Computed values

- LaBiMgSiO6 [R3, #146]: r2SCAN density 7.41 g/cm³, energy above competing phases 88 meV/atom, cohesive energy 5.72 eV/atom
- TiNb4Al [P4/mmm, #123], spin-orbit: if heavy: r2SCAN logarithmic mean energy of the phonons that couple in r2SCAN, with any correction for spin-orbit coupling 16.0 meV, London penetration depth without defects in r2SCAN, with any correction for spin-orbit coupling 59 nm, coherence length without defects in r2SCAN, with any correction for spin-orbit coupling 28 nm, spread of the superconducting gap over the Fermi surface in r2SCAN, with any correction for spin-orbit coupling 37 %, product of λ and the phonons' mean square energy in r2SCAN, with any correction for spin-orbit coupling 307 meV²
- Sc3TiN3 [Cm, #8]: r2SCAN density 4.22 g/cm³, energy above competing phases 57 meV/atom, states at Fermi level 0.42 per eV per atom
- NaCu2 [Fd-3m, #227]: r2SCAN ratio of the second-greatest to the greatest of the three principal plasma energies 1, share of sunlight that a flat surface absorbs 28 %, transmittance of daylight through a film 10 nm thick 37 %, plasmonic quality −ε1/ε2 at 633 nm 0.90, reflectance at 633 nm 68 %, contrast of the reflectance between polarisations at 633 nm 0 points
- Zn4As2Br3 [Pa-3, #205], temperature: 300: Boltzmann equation in r2SCAN mean lattice thermal conductivity at 300 K by the Boltzmann equation in r2SCAN 0.95 W/(m K), lattice thermal conductivity in its worst direction at 300 K by the Boltzmann equation in r2SCAN 0.95 W/(m K), ratio of the best direction's lattice thermal conductivity to the worst's at 300 K by the Boltzmann equation in r2SCAN 1.00, mean width of the phonons, as a share of their frequency, in r2SCAN at 300 K 5.0 %, share of the lattice thermal conductivity that is tunnelling between modes in r2SCAN at 300 K 30 %
- Hf2VB6 [P6/mmm]: r2SCAN+rVV10 energy of formation -0.96 eV/atom
- Mg4VO5 [P-3m1, #164], temperature: 300: r2SCAN+U (remark: without scattering by spins) mean lattice thermal conductivity with one isotope of each element at 300 K by the Boltzmann equation in r2SCAN+U 29.19 W/(m K)
- I-Cu2WSe4: HSE06 volume 26.8 Å³/atom
- zircon-type NbBO4: DD-RSH-CAM with spin-orbit coupling calculated band gap 5.04 eV
- CeHf7O16 [P2], temperature: 300: r2SCAN lattice thermal conductivity along c at 300 K by the Boltzmann equation in r2SCAN 6.96 W/(m K)
- LuYO3 [P63cm, #185]: r2SCAN net moment 0.00 μB/atom
- ordered Hg0.125Zn0.875Te [F-43m, #216]: HSE06 density 5.86 g/cm³, energy above competing phases 8 meV/atom
- ordered PbHf0.25Ti0.75O3 [I4mm, #107]: r2SCAN with independent particles and HSE06's gap Abbe number 23.6, spread of the onset of absorption between polarisations 0.32 eV, electronic permittivity by independent particles 5.31, limiting solar efficiency of a film 500 nm thick 0.2 %, absorption coefficient at 589 nm 0.00 per μm
- Hf2TiIr3Bi2Sb [I-4m2, #119]: r2SCAN volume 21.1 Å³/atom
- Ba2OsH6 [Fm-3m, #225]: r2SCAN net moment 0.00 μB/atom
- ordered Be2PdSe2.5S0.5 [P-4m2, #115]: Slack's formula on r2SCAN's elastic constants lattice thermal conductivity at 300 K by Slack's formula 2.0 W/(m K)
- Li3MgNiO2F3 [P4/nmm, #129]: r2SCAN volume 8.6 Å³/atom
- CaLa3Rh4O14 [R-3m, #166], (11-20)-oriented surface: r2SCAN work function 4.55 eV
- Li7Mn4As6 [Pmm2]: r2SCAN shear modulus 23 GPa, Young's modulus 59 GPa
- Zn2VN3 [Cmc21, #36], temperature: 300, carriers: electrons, doping: 19: r2SCAN's bands with HSE06's correction to the gap (without spin-orbit coupling) calculated band gap of the bands used 2.35 eV
- scheelite-type SrMoO4 [I41/a, #88], temperature: 300: HSE06 lattice thermal conductivity along c at 300 K by the Boltzmann equation in HSE06 2.75 W/(m K); vs lab value: thermal conductivity 0.041 W/(cm K), or 4.1 W/(m K) (scheelite, single crystal, along c)
- (NO)(PF6) [Cm], (11-2) surface: r2SCAN+rVV10 (remark: may be polar) surface energy 0.32 J/m2
- MoO2Br2 [Cm, #8]: r2SCAN volume 28.5 Å³/atom
- Cs3(P2O2F10)(PF6) [P-1]: HSE06 calculated band gap 6.56 eV
- BiCuTeSe [R3m, #160], temperature: 300: r2SCAN lattice thermal conductivity in its best direction at 300 K by the Boltzmann equation in r2SCAN 1.33 W/(m K), mean lattice thermal conductivity with one isotope of each element at 300 K by the Boltzmann equation in r2SCAN 1.23 W/(m K), share of the heat-carrying phonons' scattering that is by four-phonon collisions at 300 K by the Boltzmann equation in r2SCAN 14.0 %, free path beyond which half of the heat is carried at 300 K by the Boltzmann equation in r2SCAN 43.2 nm, lattice thermal conductivity along a at 300 K by the Boltzmann equation in r2SCAN 1.33 W/(m K), lattice thermal conductivity along b at 300 K by the Boltzmann equation in r2SCAN 1.33 W/(m K)
- LiCr(TeO3)2 [P3, #143], (0001)-oriented surface: r2SCAN surface energy 0.45 J/m2
- Be5Te4Se [R3m]: r2SCAN+rVV10 bulk modulus 64 GPa
- Sr3SnSe2S2 [Cm]: r2SCAN+rVV10 net moment 0.00 μB/atom
- LuMgFeO4 [R3m, #160], gap: HSE06, wavelength: 193, thickness: 500: r2SCAN+U with independent particles and HSE06's gap, at long wavelengths long-wave refractive index by independent particles 1.97, long-wave birefringence by independent particles 0.052
- MgCdSn2P4 [I-4], (100) surface: r2SCAN+rVV10 surface energy 0.89 J/m2
- KCu2SiS2F3 [P-4, #81]: HSE06 calculated least direct gap 2.44 eV, density 2.56 g/cm³, energy above competing phases 82 meV/atom
- AgGa5S8 [P-42m, #111]: derived from AMSET without the carriers' screening of phonons (r2SCAN's bands fitted to HSE06's, with spin-orbit coupling), and from the phonons' Boltzmann equation (r2SCAN) peak figure of merit with holes at 600 K for the lattice scaled from 300 K 0.24